Computed values

1. PtRbCsF₆ (P3̄1c, no. 163): r²SCAN shortest Pt–F bond length 1.95 Å, shortest Rb–F bond length 2.84 Å, shortest Cs–F bond length 2.96 Å
2. TaWMo2 (Imm2): r²SCAN unscreened free-carrier plasma energy ħω_p 6.93 eV, minimum unscreened ħω_p over polarizations 6.59 eV, lowest plasmon frequency 10.72 eV, plasmonic figure of merit −ε′/ε″ at 633 nm 0.02, absorptance averaged over the solar spectrum in the opaque limit 36 %, visible transmittance T_vis at a film thickness of 10 nm 18 %